Calculated properties

Formula  Case  Theory  Remark  ¹¹⁵In NMR quadrupolar coupling parameter C_Q [MHz]
low-density non-crystalline InGaZnO4 (mass density 5.53 g/cm³)  In atom (bonded to 6 O; 3.60 Å from the defect) at an O vacancy holding two H (charge +2; as one H on metal and a hydroxyl; the missing O was bonded to 2 In and 1 Zn; nearest metals In at 2.1 Å, In at 2.1 Å, Zn at 2.6 Å, Zn at 3.6 Å and Zn at 3.6 Å)  HSE06 on r²SCAN geometries  such values missed their lab check, which had only other elements; a learned potential made the glass  -171